a search for surface states (r²SCAN+rVV10) gives proustite (Ag$_3$AsS$_3$) (face: (1 1 0), atoms: as cut) a theoretical part of the gap that surface states fill of 0.84 eV, a theoretical reach of filled surface states into the gap of 0.00 eV and a theoretical reach of empty surface states into the gap of 0.84 eV.
a search for surface states (r²SCAN) predicts that Y$_2$PoO$_2$ [I4/mmm, #139] has a theoretical part of the gap that surface states fill of 0.07 eV, a theoretical reach of filled surface states into the gap of 0.00 eV and a theoretical reach of empty surface states into the gap of 0.07 eV.
a search for surface states (r²SCAN) gives Ba3Mg6Bi5Sb [P3m1] (face: (0 0 1)) a theoretical part of the gap that surface states fill of 0.00 eV, a theoretical reach of filled surface states into the gap of 0.00 eV and a theoretical reach of empty surface states into the gap of 0.00 eV.